Computed values

formula  space group  functional  remark  volumetric mass density [g/cm3]
C₂GaMgTi₄  P6̄m2  DFT-r2SCAN  -  4.42
BaF₇W  P2₁/m  r²SCAN+U  -  5.81
CaGa₂I₈  C2/m  r²SCAN+rVV10  elastically unstable  4.19
La2MnNi3Sb4  P-4m2  DFT-r2SCAN  -  7.86
FeGa₁₂Mn  Pm  DFT-r2SCAN  -  6.57
AgF₅Zr  Immm  DFT-r2SCAN  -  3.91
Cs₂GeP₂  Ibam  r²SCAN+rVV10  -  3.96
F₄SrZn  I4/mcm  DFT-r2SCAN  -  4.46
GeMg₃Te₄  I4̄2m  r²SCAN+rVV10  -  3.96
AgIr₃Sn₄Sr₂  P4̄m2  DFT-r2SCAN  -  9.64
C₄H₄N₂  P2₁/c  r²SCAN+rVV10  -  1.40
O₁₆P₄SbV₃  Pm  r²SCAN+U  -  3.64
Ba₄CrLaO₁₅Ti₄  Cmmm  r²SCAN+U  -  6.20
In₃Sn₄  I4/mmm  DFT-r2SCAN  -  7.19
La₂Ni₃PdSb₄  P4̄m2  DFT-r2SCAN  -  8.33
C₆H₈Cl₂CuN₂  C2/m  r²SCAN+rVV10  -  2.07
AgCa₂F₆  P4₂/mnm  DFT-r2SCAN  -  3.62
Ag₄Mo₂O₉  P1̄  DFT-r2SCAN  -  6.47
AlAu₄Sn₃Sr₂  P4̄m2  DFT-r2SCAN  -  9.33
CuSbOSe  Aem2  DFT-r2SCAN  -  6.48
Ba₈GaSr₂  C2/m  DFT-r2SCAN  -  3.50
La2Bi2Ti3O12  I4/mmm  DFT-r2SCAN  -  7.12
AuPt₄Sb₃Sr₂  P4̄m2  DFT-r2SCAN  -  11
Sr2Ni2Zn  R-3m  r²SCAN+rVV10  elastically unstable  4.45